DFT results

At the r2SCAN on r2SCAN+rVV10 geometries level, a C atom (bonded to 3 H and C; C-C 1.52 Å; one of 2 alike) of gaseous (di-sec-butylamino)silane (SiH3(NsBu2)) (gas phase, single molecule) shows a ground-state QTAIM charge of C of 0.00 e, a net Bader charge of the core-ionized carbon atom, core-hole charge included of -1.13 e and a range (max − min) of C 1s shifts over like atoms in the initial-state approximation of 0.15 eV.

According to r2SCAN+rVV10, the etch step (*O)3SiH + H2O(g) → (*O)2SiH(OH) + *OH (H2O breaking the Si-O back bond) on hydroxylated low-cristobalite SiO₂(101) with 4.9 non-geminal silanols per nm² (surface unit cell of 1.63 nm²) has a difference in zero-point energy between the transition state and the adsorbed state (TS minus adsorbed) of -0.09 eV, a zero-point energy correction to the transition-state energy, relative to the separated reactants of 0.00 eV, a zero-point correction to the adsorption energy before reaction of 0.09 eV and a ΔE_ZPE for the reaction, from isolated reactants to product of 0.09 eV.

According to B3LYP-D4/C-PCM, the intermediate in the aqueous oxidation of the Si-Si bond of Si(SiH3)F2-SiH3 (a cluster model of silicon) by Cl2 (3 further explicit waters, etchant at 1 mol/L, multistep oxidation; at this point: adduct) has an internuclear distance of the scissile Si–Si bond to the leaving group of 2.356 Å, a new-bond length d(Si–O) of 1.720 Å and an angle between the newly bound group and the leaving group at the reaction center of 117 °.

According to DFT (r2SCAN), the P–C complex (P(Si)–Cᵢ) in 4H-SiC in P6₃mc, hexagonal (4H polytype, charge 0, Cs symmetry, local vibrational mode: the 4th highest of 4, mostly of atoms other than the defect's C and P, in a phonon gap) (remark: its lab check passed, but had no case like this) has a ¹²C→¹³C isotope shift of the harmonic frequency for the defect's C atom of -0.7 cm⁻¹.

At the DFT (r2SCAN) level, vacancy-mediated Hf diffusion in Rh in Fm3̄m, cubic (Rh-site substitutional–vacancy pair, vacancy also on the Rh site) shows a Q_Bader(Hf), lowest-energy state of 1.78 e, a μ(Hf) in the lowest-energy state of 0.0 Bohr magnetons, a ΔV_rel (ground state) of 0.6 Å³ and a nearest hafnium-rhodium separation in the lowest-energy state of 2.66 Å.

At the r2SCAN with spin–orbit coupling level, AlNiLu in P6̄2m, hexagonal (r²SCAN geometry) shows a mean Fermi velocity v_F of 4.63 ×10⁵ m/s.

At the DFT (r2SCAN) level, vacancy-mediated Co diffusion in NiSi in Pnma, orthorhombic (substitutional on the Ni site, paired with a Ni vacancy, b < a < c setting) (remark: this method missed its lab check) shows a Q at fixed vacancy concentration of 2.65 eV.

At the HSE06 on r2SCAN geometries level, an O atom (bonded to 2 In and 1 Ga; 3.19 Å from the defect) at an O vacancy holding two H (charge 0; as two H on metals; the missing O was bonded to 2 In and 2 Zn; nearest metals Zn at 2.1 Å, In at 2.2 Å, Zn at 2.6 Å, In at 3.2 Å and Ga at 3.4 Å) in a-InGaZnO₄ at a low density of 5.24 g/cm³ (remark: such values missed their lab check; a learned potential made the glass; includes a lasting rearrangement of the glass) shows a ¹⁷O NMR quadrupolar coupling parameter C_Q of 5.18 MHz.

At the r2SCAN+rVV10 on r2SCAN geometries level, an interstitial In atom in hydrogenated amorphous carbon (a-C:H) containing 36 at.% H (charge state q = +1, arithmetic mean over cells) (remark: not checked against measurements; the glass is a bond-switching model) shows a migration energy barrier to a distance of 10 Å, referenced to the lowest site of 1.75 eV.

According to rev-vdW-DF2, TiH(CH3)Cl2 adsorbed on Al-terminated γ-TiAl(110) (remark: this method missed its lab check) has an energy of formation from Ti(s), CH₄(g), HCl(g) and H₂(g) of -4.05 eV.

According to scalar-relativistic Hartree-Fock, an isolated pair of neutral Ti and Co atoms (lowest electronic state found, spin-unrestricted) (remark: unlike r2SCAN's) has a net number of unpaired electrons at 0.5 Å of 3.

At the CCSD(T)//ωB97X-D3(BJ) level, the fragmentation of an isolated IrH(CO) molecule into IrH⁻ and CO upon electron attachment (remark: not checked against measurements) shows a thermodynamic threshold energy at 0 K of 1.03 eV.

According to hybrid DFT (HSE06), an Os dopant on a Zr site (OsZr) in monoclinic ZrO₂ in P2₁/c, monoclinic (overall spin moment 2 μB when the defect charge is +2, 3 μB when it is +1) (remark: a lower electronic state was found; the carrier changes its orbital on the way; such barriers missed their lab check, and real ones can be far lower) has an activation barrier for capture of an electron at charge +2, Marcus model of 1.00 eV.

At the HSE06 on r2SCAN geometries level, an O atom (bonded to 3 In at 2.05 to 2.09 Å) in amorphous In-Ga-Zn oxide (In:Ga:Zn = 3:1:1) (defect-free, quenched sample 2) (remark: such values missed their lab check; a learned potential made the glass) shows a ¹⁷O NMR quadrupolar coupling parameter C_Q of 3.85 MHz.

According to LAK with a full core hole on r2SCAN geometries, an O atom (of a hydroxyl; neighbours Zn at 2.07 Å (which has 4 O), In at 2.22 Å (5 O); H at 0.998 Å; 1.0 Å from the defect) at interstitial H (charge +1; as a hydroxyl; nearest metals Zn at 2.5 Å, In at 2.6 Å, Ga at 2.7 Å, In at 2.8 Å and Zn at 2.9 Å) in a-In–Ga–Zn–O with cation ratio In:Ga:Zn = 1:1:4 (broadening of 1 eV, energy axis shifted so the ZnO peak matches experiment) (remark: not checked against measurements; a learned potential made the glass) has an O K-edge XAS peak cross-section (1st of 4 peaks) of 0.70 Mb, a cross section at the 2nd of 4 maxima in the O K-edge NEXAFS of 0.71 Mb, a σ_abs at the 3rd of 4 O K-edge peaks of 1.40 Mb and an oxygen K-edge X-ray absorption cross section at peak 4 of 4 of 0.42 Mb.

At the optB88-vdW//rev-vdW-DF2 level, the reaction HI* → H* + I* on Al/Ni-terminated NiAl(110) (remark: not checked against measurements) shows a reaction energy at infinite separation of the adsorbed species of -1.45 eV.

At the HSE06-D3(BJ)//r2SCAN+rVV10 level, the ligand transfer F* + SiCl4 → Cl* + SiFCl3, which hands Cl to a top Al atom (originally bonded to 2 O and 2 F) on fluorinated alpha-Al₂O₃(0001), 10.2 F/nm² (surface unit cell of 1.37 nm²) (remark: r2SCAN+rVV10 missed its lab check on barriers; the starting site has a lower form) shows an intrinsic activation energy (relative to the adsorbed reactant) of 0.49 eV, an energy of the TS referenced to the separated reactants of 0.08 eV, an E_TS − E_products(ads) of 0.97 eV and an effective barrier including desorption, defined as the largest rise from any state to a later state of 0.54 eV.

According to r2SCAN+rVV10, the band of the torsion of NH2 bonded to Al (mixed with the wag of NH2 bonded to Al; the higher in wavenumber of 2 such; one mode per cell) on AlN(0001), with NH2 on three in four of the top Al atoms and NH3 on the rest (1.0 nm² cell) (remark: not checked against measurements; the slab has an unscreened polarization field) has an integrated IR absorption intensity per cell, polarised along the surface normal of 0.0 km/mol.

According to LAK, interstitial H in a stack of orthorhombic Hf0.5Zr0.5O2 between W(001) electrodes with 6.0 more O per nm² (in the outermost electrode plane at interface 1, 7.5×10¹³ cm⁻²) (remark: one site in one model; not checked against measurements) has an E_f(E_F,electrode) relative to molecular H₂ of -0.21 eV.

According to HSE06 on r2SCAN geometries, a Zn atom (bonded to 4 O; 3.58 Å from the defect) at an O vacancy (charge +2; the missing O was bonded to 1 In and 2 Zn; nearest metals Zn at 2.2 Å, In at 2.6 Å, Zn at 2.9 Å, Zn at 3.2 Å and In at 3.2 Å) in a-In–Ga–Zn–O with cation ratio In:Ga:Zn = 3:1:2 (remark: such values missed their lab check; a learned potential made the glass) has a ⁶⁷Zn C_Q of 20.3 MHz.

According to optB88-vdW//r2SCAN+rVV10, AlCl3 adsorbed on pristine Ru(0001) (1.01 nm² surface unit cell) (remark: not checked against measurements) has an adsorption energy for molecular (undissociated) adsorption, negative if favourable of -2.25 eV.

At the ωB97M-V/C-PCM//B3LYP-D4 level, the aqueous cleavage of the Ge-Si bond of Ge(OSiH3)2(SiH3)-SiH3 (a cluster model of SiGe under its native oxide) by HF (associative attack at 1 molar etchant, with 3 more water molecules included explicitly) (remark: this method missed its lab check; the change with temperature is unreliable; ωB97M-V's barriers for Ge and SiGe are far above those from measured etch rates) shows a decadic logarithm of the Eyring–Polanyi rate per bond in s⁻¹ at 80 °C with etchant at 1 mol dm⁻³ of -13.9.

At the DFT (r2SCAN) level, Sn at the coincidence interface of Cu(111) with Si-terminated 3C-SiC(111) (one solute atom per 0.72 nm², matched at 13:9 surface cells, rotated by 13.9°, SiC strained by -1.4% and -1.4%) (remark: this method missed its lab check; an idealized interface, with no sites tried inside the SiC; the conductor would break within itself first) shows a solute-induced change in the work of separation per solute atom in the Rice-Wang model, solute on the Cu side after fracture (negative = embrittling) of -1.21 eV and a change in the Griffith work of interfacial separation due to the solute (solute on the Cu fracture surface) of -0.27 J/m².

At the DFT (r2SCAN) level, an O atom (bonded to 2 In and 2 Zn; 3.23 Å from the defect) at interstitial H (charge +1; as a hydroxyl; nearest metals Zn at 2.5 Å, In at 2.6 Å, Zn at 2.6 Å, Zn at 2.6 Å and Zn at 2.6 Å) in amorphous In-Zn oxide (In:Zn = 1:3) (remark: such values missed their lab check; a learned potential made the glass) shows a ¹⁷O NMR quadrupolar coupling parameter C_Q of 2.35 MHz and a quadrupolar asymmetry parameter η_Q of 0.17.